DFT results

Calculations on HfCl4 on an otherwise clean Mo(110) surface (molecular adsorbate, areal density 0.89 nm⁻²) with r²SCAN+rVV10 yield an adsorbate charge state from Bader charge analysis (net charge, electron gain negative) of -1.01 e and a change in work function on adsorption (ΔΦ) of -0.43 eV. Calculations on hexafluoroacetylacetone (enol) adsorbed on bare Cu(111) (molecular adsorbate, areal density 1.14 nm⁻²) with r²SCAN+rVV10 yield an adsorbate charge state from Bader charge analysis (net charge, electron gain negative) of -1.01 e and a change in work function on adsorption (ΔΦ) of 0.26 eV.